NaSrHgBi (F-43m) was studied in r²SCAN+rVV10, where its formation energy equals -0.71 eV/atom.